Simulation summary

Si3Ge (space group P-4m2) in which N replaces 2.08% of the Si atoms (7.5×10²⁰ cm⁻³), ordered alloy, periodic array of neutral dopants, site beside 4 Si, at the undoped r2SCAN lattice, site symmetry m, no spin-orbit coupling by LAK on r2SCAN geometries (remark: not checked against measurements; one dopant per cell can't show mixed charge states) -> number of free carriers per dopant atom in the host bands 0.00
P63mc 4H-SiC with 0.781% substitution of Si by Sn (3.8×10²⁰ cm⁻³), neutral impurity under periodic boundary conditions, hexagonal-layer site surrounded by 4 C, site-symmetry group 3m, cell held at the undoped r2SCAN lattice, without spin-orbit coupling by TASK on r2SCAN geometries (remark: not checked against measurements; another form is close in energy, and other methods may prefer it) -> number of free carriers per dopant atom in the host bands 0.00
3C-SiC (F-43m) with In on 1.56% of the C sites (7.6×10²⁰ cm⁻³), periodic array of neutral dopants, at the undoped r2SCAN lattice, no spin-orbit coupling by r2SCAN (remark: not checked against measurements; one dopant per cell can't show mixed charge states) -> number of free carriers per dopant atom in the host bands 0.00
Sn-doped Si (Fd-3m, 9.2×10²⁰ cm⁻³, 1.85 at.% substitutional Sn), periodic neutral impurities, r2SCAN lattice of the undoped host, spin-orbit coupling neglected by LAK on r2SCAN geometries (remark: not checked against measurements) -> number of free carriers per dopant atom in the host bands 0.00
β-Ga2O3:In (C2/m, [In] = 9.5×10²⁰ cm⁻³, on 2.5% of Ga sites), ordered neutral dopants, site CN = 6 (O neighbors), undoped-host lattice (r2SCAN), w/o SOC by LAK on r2SCAN geometries (remark: not checked against measurements) -> number of free carriers per dopant atom in the host bands 0.00
SiGe (F-43m) with Pb on 6.25% of the Ge sites (1.5×10²¹ cm⁻³), ordered alloy, periodic array of neutral dopants, at the undoped r2SCAN lattice, no spin-orbit coupling by HSE06 on r2SCAN geometries (remark: not checked against measurements) -> number of free carriers per dopant atom in the host bands 0.00, calculated intrinsic band gap of the host material 1.091 eV
In2O3 (Ia-3) with Tl on 3.12% of the In sites (9.5×10²⁰ cm⁻³), periodic array of neutral dopants, site beside 6 O, at the undoped r2SCAN lattice, site symmetry 2, no spin-orbit coupling by r2SCAN (remark: not checked against measurements; another form is close in energy, and other methods may prefer it) -> number of free carriers per dopant atom in the host bands 0.00
heavily molybdenum-doped SnO2 (P42/mnm) with 2.08% tin-site substitution (5.7×10²⁰ cm⁻³), periodic neutral impurities, r2SCAN lattice of the undoped host, spin-orbit coupling neglected by TASK on r2SCAN geometries (remark: not checked against measurements; one dopant per cell can't show mixed charge states) -> number of free carriers per dopant atom in the host bands 0.00
cubic In2O3 (Ia-3) doped with 1.9×10²¹ cm⁻³ Lu (6.25% of the In sites), periodic supercell, dopant charge state q = 0, site next to 6 O, undoped r2SCAN cell parameters, site point group 2, SOC not included by TASK on r2SCAN geometries (remark: not checked against measurements; another form is close in energy, and other methods may prefer it) -> number of free carriers per dopant atom in the host bands 0.00
Si-doped GaN (P63mc, 1.39% of N sites substituted, 6.1×10²⁰ cm⁻³), periodic neutral impurities, r2SCAN lattice of the undoped host, spin-orbit coupling neglected by TASK on r2SCAN geometries (remark: not checked against measurements; one dopant per cell can't show mixed charge states) -> number of free carriers per dopant atom in the host bands 0.00
Si3Ge (P-4m2) with Sn on 4.17% of the Si sites (1.5×10²¹ cm⁻³), ordered alloy, periodic array of neutral dopants, site beside 2 Si and 2 Ge, at the undoped r2SCAN lattice, site symmetry mm2, no spin-orbit coupling by r2SCAN (remark: not checked against measurements; another form is close in energy, and other methods may prefer it) -> number of free carriers per dopant atom in the host bands 0.00
P63mc phase of ZnO incorporating 2.6×10²¹ Ge atoms per cm³ in place of 6.25% of its Zn atoms, periodic neutral impurities, r2SCAN lattice of the undoped host, spin-orbit coupling neglected by HSE06 on r2SCAN geometries (remark: not checked against measurements; one dopant per cell can't show mixed charge states) -> number of free carriers per dopant atom in the host bands 0.00
Si-doped Ge (Fd-3m, 3.4×10²⁰ cm⁻³, 0.781 at.% substitutional Si), periodic charge-neutral doping, pristine r2SCAN lattice constants, SOC not included, using the L-valley conduction band edge by LAK on r2SCAN geometries (remark: not checked against measurements) -> number of free carriers per dopant atom in the host bands 0.00
3C-SiC (F-43m) with Sn on 0.926% of the C sites (4.5×10²⁰ cm⁻³), periodic array of neutral dopants, at the undoped r2SCAN lattice, no spin-orbit coupling by r2SCAN (remark: not checked against measurements) -> number of free carriers per dopant atom in the host bands 0.00
Zr-substituted SnO2 (P42/mnm, Sn-site dopant fraction x = 4.17%, N_Zr = 1.1×10²¹ cm⁻³), periodic neutral impurities, r2SCAN lattice of the undoped host, spin-orbit coupling neglected by TASK on r2SCAN geometries (remark: not checked against measurements) -> number of free carriers per dopant atom in the host bands 0.00
3C-SiC (F-43m) at a substitutional In doping level of 4.5×10²⁰/cm³ (0.926% of C sites), periodic neutral impurities, r2SCAN lattice of the undoped host, spin-orbit coupling neglected by LAK on r2SCAN geometries (remark: not checked against measurements; one dopant per cell can't show mixed charge states) -> number of free carriers per dopant atom in the host bands 0.00
4H-SiC:Al (P63mc, [Al] = 1.3×10²¹ cm⁻³, 2.78% of C sites), periodically repeated neutral dopants, k site coordinated by 4 Si, r2SCAN lattice constants of the pristine host, site symmetry 3m, no SOC by TASK on r2SCAN geometries (remark: not checked against measurements; another form is close in energy, and other methods may prefer it; one dopant per cell can't show mixed charge states) -> number of free carriers per dopant atom in the host bands 0.00
crystalline InGaZnO4 (R3m) at a substitutional La doping level of 3.1×10²¹/cm³ (In-site fraction 25%), crystal with separate Ga and Zn layers, neutral dopants in a periodic supercell, undoped r2SCAN lattice parameters, without SOC by TASK on r2SCAN geometries (remark: not checked against measurements) -> number of free carriers per dopant atom in the host bands 0.00
3C-SiC (F-43m) with Al on 0.926% of the C sites (4.5×10²⁰ cm⁻³), periodic array of neutral dopants, at the undoped r2SCAN lattice, no spin-orbit coupling by LAK on r2SCAN geometries (remark: not checked against measurements; one dopant per cell can't show mixed charge states) -> number of free carriers per dopant atom in the host bands 0.00
crystalline InGaZnO4 (R3m) at a substitutional Be doping level of 3.1×10²¹/cm³ (Zn-site fraction 25%), crystal with separate Ga and Zn layers, neutral dopants in a periodic supercell, undoped r2SCAN lattice parameters, without SOC by r2SCAN (remark: not checked against measurements) -> number of free carriers per dopant atom in the host bands 0.00
3C-SiC crystal (F-43m) with 1.8×10²¹ tin atoms per cubic centimeter incorporated on 3.7% of its silicon sites, periodic neutral impurities, r2SCAN lattice of the undoped host, spin-orbit coupling neglected by HSE06 on r2SCAN geometries (remark: not checked against measurements) -> number of free carriers per dopant atom in the host bands 0.00, calculated intrinsic band gap of the host material 2.224 eV, calculated HOMO–LUMO gap of the doped supercell over the sampled k-points 2.178 eV
crystalline InGaZnO4 (R3m) at a substitutional Lu doping level of 3.1×10²¹/cm³ (In-site fraction 25%), crystal with separate Ga and Zn layers, neutral dopants in a periodic supercell, undoped r2SCAN lattice parameters, without SOC by LAK on r2SCAN geometries (remark: not checked against measurements) -> number of free carriers per dopant atom in the host bands 0.00
SiGe (F-43m) with Sn replacing 0.926% of the Ge atoms (2.2×10²⁰ cm⁻³), atomically ordered alloy, neutral dopants on a regular lattice, r2SCAN cell of the dopant-free crystal, SOC off by r2SCAN (remark: not checked against measurements) -> number of free carriers per dopant atom in the host bands 0.00
3C-SiC crystal (F-43m) with 1.5×10²¹ tin atoms per cubic centimeter incorporated on 3.12% of its carbon sites, periodic neutral impurities, r2SCAN lattice of the undoped host, spin-orbit coupling neglected by LAK on r2SCAN geometries (remark: not checked against measurements) -> number of free carriers per dopant atom in the host bands 0.00
Si-doped Ge (Fd-3m, 6.8×10²⁰ cm⁻³, 1.56 at.% substitutional Si), periodic charge-neutral doping, pristine r2SCAN lattice constants, SOC not included, using the L-valley conduction band edge by LAK on r2SCAN geometries (remark: not checked against measurements) -> number of free carriers per dopant atom in the host bands 0.00
P63mc 4H-SiC with 1.56% substitution of C by Ga (7.6×10²⁰ cm⁻³), neutral impurity under periodic boundary conditions, hexagonal-layer site surrounded by 4 Si, site-symmetry group 3m, cell held at the undoped r2SCAN lattice, without spin-orbit coupling by TASK on r2SCAN geometries (remark: not checked against measurements; another form is close in energy, and other methods may prefer it; one dopant per cell can't show mixed charge states) -> number of free carriers per dopant atom in the host bands 0.00
β-Ga2O3:Sb (C2/m, [Sb] = 9.5×10²⁰ cm⁻³, on 2.5% of Ga sites), periodic supercell, dopant charge state q = 0, site next to 6 O, undoped r2SCAN cell parameters, site point group m, SOC not included by HSE06 on r2SCAN geometries (remark: not checked against measurements; one dopant per cell can't show mixed charge states) -> number of free carriers per dopant atom in the host bands 0.00
monoclinic β-Ga2O3 (C2/m) with 2.78% of the O atoms replaced by S (1.6×10²¹ cm⁻³), periodic array of neutral dopants, site beside 3 Ga (1 of them tetrahedral), at the undoped r2SCAN lattice, no spin-orbit coupling by TASK on r2SCAN geometries (remark: not checked against measurements) -> number of free carriers per dopant atom in the host bands 0.00
crystalline InGaZnO4 (R3m) at a substitutional Sn doping level of 3.1×10²¹/cm³ (Zn-site fraction 25%), crystal with separate Ga and Zn layers, neutral dopants in a periodic supercell, undoped r2SCAN lattice parameters, without SOC by LAK on r2SCAN geometries (remark: not checked against measurements; one dopant per cell can't show mixed charge states) -> number of free carriers per dopant atom in the host bands 0.00
Mo-substituted SnO2 (P42/mnm, Sn-site dopant fraction x = 4.17%, N_Mo = 1.1×10²¹ cm⁻³), periodic neutral impurities, r2SCAN lattice of the undoped host, spin-orbit coupling neglected by LAK on r2SCAN geometries (remark: not checked against measurements; one dopant per cell can't show mixed charge states) -> number of free carriers per dopant atom in the host bands 0.00
cubic In2O3 (Ia-3) doped with 1.9×10²¹ cm⁻³ Sb (6.25% of the In sites), ordered neutral dopants, site CN = 6 (O neighbors), undoped-host lattice (r2SCAN), w/o SOC by r2SCAN (remark: not checked against measurements; one dopant per cell can't show mixed charge states) -> number of free carriers per dopant atom in the host bands 0.00
SiGe (F-43m) with C replacing 0.926% of the Ge atoms (2.2×10²⁰ cm⁻³), atomically ordered alloy, neutral dopants on a regular lattice, r2SCAN cell of the dopant-free crystal, SOC off by r2SCAN (remark: not checked against measurements) -> number of free carriers per dopant atom in the host bands 0.00